* TiN(111) capped by 1 ML O in the next-layer N positions, with one in three O bearing H, reaction O-H* + Ru(C6H6)(chd) → O-Ru(chd)(C6H6·H)* (Ru(C6H6)(chd) = (benzene)(1,3-cyclohexadiene)ruthenium), cell footprint 0.93 nm²: rev-vdW-DF2//r2SCAN+rVV10 (remark: not checked against measurements) reaction energy from the separated reactants to the adsorbed products 0.86 eV
* amorphous WO3 with 4.1 OH per nm² (a model of tungsten's native oxide), carrying the product of MoO2(acac)2 → MoO2(acac)* + acac*, reaction MoO2(acac)* + H2 → (MoO2(acac)·H2)* (with its H-H bond parted), 1.46 nm² surface unit cell, gas-phase pressure of 10 Pa: transition-state theory on optB88-vdW//r2SCAN+rVV10 (remark: not checked against measurements; a spin crossing wasn't calculated; one patch of a glass that a learned potential made; other bonds change too; the path was followed in a higher electronic state; the precursor's own reaction is doubtful; with estimated vibrations) log10 of the net turnover frequency in s⁻¹ at 150 °C, neglecting competing reactions -16.8, log10 of the net turnover frequency in s⁻¹ at 250 °C, neglecting competing reactions -13.3, log10 of the net turnover frequency in s⁻¹ at 350 °C, neglecting competing reactions -12.5, log10 of the net turnover frequency in s⁻¹ at 450 °C, neglecting competing reactions -12.3
* bare W(110) slab, reaction C11H26NSi* + H2O → C11H27NSi + OH* at a full inhibitor layer of (dimethylamino)dimethyl(octyl)silane (bound by SiMe2(nOct)(NMe2) → SiC11H26N* + CH3*; 1.3 per nm²), 1.48 nm² surface unit cell, gas-phase pressure of 10 Pa: transition-state theory on r2SCAN+rVV10 (remark: this method missed its lab check on layers' densities and losses; crowded by its periodic images; its electronic state is in doubt; the adsorbed product is no minimum; the loss may only thin the layer; the products lie above the transition state; with estimated vibrations) log10 of the net turnover frequency in s⁻¹ at 150 °C, neglecting competing reactions -23.9, log10 of the net turnover frequency in s⁻¹ at 250 °C, neglecting competing reactions -15.2, log10 of the net turnover frequency in s⁻¹ at 350 °C, neglecting competing reactions -9.4, log10 of the net turnover frequency in s⁻¹ at 450 °C, neglecting competing reactions -5.1
* non-crystalline HfO2 with 6.7 surface OH groups per square nanometer, reaction [C4H9S]* + HfCpCl3 → Cl* + [C4H9S]Hf(C5H5)Cl2 (HfCpCl3 = trichloro(cyclopentadienyl)hafnium) at a full inhibitor layer of butanethiol (bound by BuSH + OH* → C4H9S* + H2O; 3.3 per nm²), less one molecule per cell,, 1.19 nm² surface unit cell, gas-phase pressure of 10 Pa: transition-state theory on HSE06-D3(BJ)//r2SCAN+rVV10 (remark: not checked against measurements; an unconfirmed saddle; one patch of a glass that a learned potential made; with estimated vibrations) base-10 logarithm of the unimolecular rate constant from the adsorbed state in s⁻¹ at 250 °C -0.5
* bare Ru(0001) slab, reaction HfCp(NMe2)3 → Hf(C5H5)(NMe2)2* + NMe2* (HfCp(NMe2)3 = (cyclopentadienyl)tris(dimethylamido)hafnium) at a full inhibitor layer of benzenethiol (bound by PhSH → C6H5S* + ½ H2; 1.9 per nm²), 1.57 nm² surface unit cell, gas-phase pressure of 10 Pa: transition-state theory on rev-vdW-DF2//r2SCAN+rVV10 (remark: not checked against measurements; the inhibitors move aside, over an unknown barrier; with estimated vibrations) base-10 logarithm of the unimolecular rate constant from the adsorbed state in s⁻¹ at 250 °C -11.4
* methylated amorphous SiO2 (a model of SiOCH), with 2.8 Si-CH3 and 1.4 OH per nm², reaction [C7H18NO2Si]* + Ru(tmm)(CO)3 → [C7H18NO2Si]Ru(tmm)(CO)2* + CO (Ru(tmm)(CO)3 = tricarbonyl(trimethylenemethane)ruthenium) at a full inhibitor layer of (3-aminopropyl)triethoxysilane (bound by APTES + H* → SiC7H18NO2* + C2H6O; 0.7 per nm²), 1.45 nm² cell: optB88-vdW//r2SCAN+rVV10 (remark: not checked against measurements; one patch of a glass that a learned potential made; the slab may have a lower form) reaction energy from the separated reactants to the adsorbed products 0.00 eV, ΔE_r for non-interacting reactants going to non-interacting products 0.26 eV
* bare Cu(110) slab, reaction [C4H9S]* + MoO2Cl2 → Cl* + [C4H9S]MoO2Cl at a full inhibitor layer of butanethiol (bound by BuSH → C4H9S* + ½ H2; 5.6 per nm²), 1.08 nm² surface unit cell, gas-phase pressure of 10 Pa: transition-state theory on rev-vdW-DF2//r2SCAN+rVV10 (remark: not checked against measurements; a lower path may exist; from a constrained structure, not a true saddle; the top may be a constrained point on the way into the layer; with estimated vibrations) base-10 logarithm of the unimolecular rate constant from the adsorbed state in s⁻¹ at 400 °C -7.3
* Mo(110)-(2×1)-O (0.5 ML, threefold hollow sites), reaction [C6H6N]* + HfCl4 → Cl* + [C6H6N]HfCl3* at a full inhibitor layer of aniline (bound by aniline → C6H6N* + ½ H2; 3.9 per nm²), less one molecule per cell,, cell footprint 1.82 nm²: rev-vdW-DF2//r2SCAN+rVV10 (remark: not checked against measurements; the top may be a constrained point on the way into the layer) ΔE‡ relative to the separated reactants 0.19 eV
* 2×1-reconstructed Ge(100) with both atoms of each dimer terminated by one H apiece, reaction Ge-H* + MoOCl4 → Ge-Cl* + MoHOCl3, cell footprint 1.28 nm²: optB88-vdW//r2SCAN+rVV10 (remark: r2SCAN+rVV10 missed its lab check on barriers; an electron probably moves on adsorption) ΔE‡ (from the adsorbed state) 0.80 eV
* β-Si3N4(0001) with 6.0 Si-H/nm² and 6.0 NH/nm², MoCl5 adsorbed, cell footprint 1.50 nm²: r2SCAN+rVV10 (remark: includes a rearrangement of the surface; the adsorbed molecule has a nearly broken bond) nearest-neighbour distance from the molecule's Cl to surface Si 2.13 angstrom, nearest-neighbour distance from the molecule's Cl to surface H 2.16 angstrom, Δd_max(Mo–Cl)/d_0 upon adsorption 20 %, net QTAIM (Bader) charge of the adsorbed species -1.65 e
* amorphous Al2O3 at an OH density of 7.2 per nm² with adsorbed Ru(chd)(CO)2*, formed by loss of CO from Ru(chd)(CO)3, reaction Ru(chd)(CO)2* + H2 → RuH(CO)2(chd·H)* (and then RuC8H10O2 leaves to the gas), 1.11 nm² surface unit cell, gas-phase pressure of 10 Pa: transition-state theory on ωB97M-V//r2SCAN+rVV10 (remark: not checked against measurements; an upper limit; one patch of a glass that a learned potential made; the path runs on past a lower product; the saddle covers only part of the step; the saddle may be that of another motion; the slab has a lower form; with estimated vibrations) log10 of the net turnover frequency in s⁻¹ at 150 °C, neglecting competing reactions -9.5, log10 of the net turnover frequency in s⁻¹ at 250 °C, neglecting competing reactions -6.1, log10 of the net turnover frequency in s⁻¹ at 350 °C, neglecting competing reactions -3.9, log10 of the net turnover frequency in s⁻¹ at 450 °C, neglecting competing reactions -2.4
* bare CoSi2(111), ending in a Si-Co-Si trilayer, reaction [C4H9S]* + Hf(NMe2)4 → NMe2* + [C4H9S]Hf(NMe2)3 (Hf(NMe2)4 = tetrakis(dimethylamido)hafnium) at a full inhibitor layer of butanethiol (bound by BuSH → C4H9S* + H*; 3.6 per nm²), less one molecule per cell,, 1.10 nm² cell, gas at 10 Pa: transition-state theory on rev-vdW-DF2//r2SCAN+rVV10 (remark: not checked against measurements; with estimated vibrations) log10 of the net turnover frequency in s⁻¹ at 150 °C, neglecting competing reactions -17.0, log10 of the net turnover frequency in s⁻¹ at 250 °C, neglecting competing reactions -15.2, log10 of the net turnover frequency in s⁻¹ at 350 °C, neglecting competing reactions -14.0
* bare Rh(111) slab, reaction MoCl5 → MoCl4* + Cl* at a full inhibitor layer of (dimethylamino)trimethylsilane (bound by SiMe3(NMe2) → SiC5H14N* + ½ H2; 2.0 per nm²), less one molecule per cell,, 0.99 nm² surface unit cell, gas-phase pressure of 10 Pa: transition-state theory on r2SCAN+rVV10 (remark: not checked against measurements; r2SCAN+rVV10's magnetism here may be an artefact; with estimated vibrations) Arrhenius activation energy of the surface reaction starting from the adsorbed state at 400 °C 0.07 eV, log₁₀ of the Arrhenius prefactor for the surface reaction starting from the adsorbed state, in s⁻¹, at 400 °C 13.2, base-10 logarithm of the unimolecular rate constant from the adsorbed state in s⁻¹ at 400 °C 12.6, base-10 logarithm of the reverse rate coefficient in s⁻¹ at 400 °C 6.7, log10 of the reactive sticking coefficient at 400 °C 0.0
* Si(100)-(2×1), with one H on each dimer atom, carrying the product of Si-H* + Ru(C6H6)(chd) → Si-Ru(C6H6)(chd·H)*, reaction Ru(C6H6)(chd·H)* + H2 → RuH(C6H6)* + chd·H2, cell footprint 1.18 nm²: ωB97M-V//r2SCAN+rVV10 (remark: not checked against measurements) ΔE_r for non-interacting reactants going to non-interacting products -0.45 eV
* bare NiAl(110), reaction Ru(tmm)(CO)3 → Ru(CO)3* + tmm* (Ru(tmm)(CO)3 = tricarbonyl(trimethylenemethane)ruthenium), 0.92 nm² cell: r2SCAN+rVV10 (remark: the saddle covers only part of the step; the saddle may be that of another motion) smallest of the 4 scissile ruthenium–carbon bond distances at the transition state 3.89 angstrom, longest ruthenium–carbon distance in the transition state among the 4 such bonds broken in the reaction 5.46 angstrom, lower limit on the imaginary-mode wavenumber at the TS 72 cm^-1
* ZnO(0001) (wurtzite, hydroxylated, bridging OH 5.6/nm²), tricarbonyl(trimethylenemethane)ruthenium adsorbed, cell footprint 1.08 nm²: ωB97M-V//r2SCAN+rVV10 (remark: not checked against measurements; a lower, reacted state exists; includes a rearrangement of the surface; the polar slab has an unscreened field) molecular adsorption energy, E(surface + molecule) − E(surface) − E(molecule) -0.68 eV
* model ruthenium native oxide, disordered RuO2 on Ru(0001), OH density 3.8 per nm², reaction MoCl5 → MoCl4* + Cl* at a full inhibitor layer of acetylacetone (enol) (bound by Hacac + OH* → C5H7O2* + H2O; 2.5 per nm²), less one molecule per cell,, 1.57 nm² surface unit cell, gas-phase pressure of 10 Pa: transition-state theory on rev-vdW-DF2//r2SCAN+rVV10 (remark: not checked against measurements; a structure isn't fully relaxed; its electronic state is in doubt; one patch of a glass that a learned potential made; the product can fall back, so it assumes a further step that takes 1 s; with estimated vibrations) log10 of the net turnover frequency in s⁻¹ at 250 °C, neglecting competing reactions 1.2, log10 of the net turnover frequency in s⁻¹ at 400 °C, neglecting competing reactions 0.9, log10 of the net turnover frequency in s⁻¹ at 550 °C, neglecting competing reactions -1.5
* Mo native oxide, modeled as a-MoO3 with 4.1 OH/nm², reaction Mo(PhEt)2 → C16H19Mo* + H* (by C-H scission; Mo(PhEt)2 = bis(ethylbenzene)molybdenum), cell footprint 1.46 nm²: HSE06-D3(BJ)//r2SCAN+rVV10 (remark: not checked against measurements; one patch of a glass that a learned potential made) reaction energy from the separated reactants to the adsorbed products -0.92 eV
* AlN(0001), with NH2 on three in four of the top Al atoms and NH3 on the rest, carrying the product of RuCpEt(CO)2 → Ru(C5H5)Et(CO)* + CO, H2 adsorbed, cell footprint 1.00 nm²: transition-state theory on r2SCAN+rVV10 (remark: not checked against measurements; the polar slab has an unscreened field; the precursor's own reaction is doubtful) log10 of the prefactor of molecular desorption in s⁻¹ at 250 °C 12.3, decadic logarithm of the molecular desorption rate constant in s⁻¹ at 150 °C 12.3, decadic logarithm of the molecular desorption rate constant in s⁻¹ at 250 °C 12.4, decadic logarithm of the molecular desorption rate constant in s⁻¹ at 350 °C 12.3, decadic logarithm of the molecular desorption rate constant in s⁻¹ at 450 °C 12.3
* bare Co(0001) slab, tetraisopropoxohafnium adsorbed, 1.47 nm² surface unit cell, gas-phase pressure of 10 Pa: transition-state theory on rev-vdW-DF2//r2SCAN+rVV10 (remark: this method missed its lab check on desorption) log10(equilibrium coverage) of the molecularly adsorbed species at 250 °C, as a fraction of sites and with reactions neglected -0.1
* non-crystalline InGaZnO4 with 6.9 surface OH groups per square nanometer, reaction Ru(tmm)(CO)3 → Ru(tmm)(CO)2* + CO (Ru(tmm)(CO)3 = tricarbonyl(trimethylenemethane)ruthenium) at a full inhibitor layer of aniline (bound by aniline + OH* → C6H6N* + H2O; 4.3 per nm²), cell footprint 1.16 nm²: r2SCAN+rVV10 (remark: not checked against measurements; from a constrained structure, not a true saddle; one patch of a glass that a learned potential made; the slab has a lower form) ΔE‡ relative to the separated reactants 4.12 eV, ΔE‡ (from the adsorbed state) 4.71 eV, ΔE_TS, inhibited minus uninhibited surface, each at its best site 3.46 eV
* model of the native oxide film on cobalt, wurtzite CoO(0001) with bridging OH at a surface density of 5.7 nm⁻², reaction Ru(tmm)(CO)3 → C7H5O3Ru* + H* (by C-H scission; Ru(tmm)(CO)3 = tricarbonyl(trimethylenemethane)ruthenium) at a full inhibitor layer of butanethiol (bound by BuSH + OH* → C4H9S* + H2O; 5.7 per nm²), 1.40 nm² surface unit cell, gas-phase pressure of 10 Pa: transition-state theory on HSE06-D3(BJ)//r2SCAN+rVV10 (remark: not checked against measurements; a structure isn't fully relaxed; from a constrained structure, not a true saddle; with estimated vibrations) base-10 logarithm of the unimolecular rate constant from the adsorbed state in s⁻¹ at 250 °C -53.0
* bare Pt(111), reaction Hf(MeCp)2Me(OMe) → C14H19HfO* + H* (by C-H scission; Hf(MeCp)2Me(OMe) = methoxo(methyl)bis(methylcyclopentadienyl)hafnium), 1.07 nm² cell: optB88-vdW//r2SCAN+rVV10 (remark: not checked against measurements; its electronic state is in doubt) reaction energy from the separated reactants to the adsorbed products -1.88 eV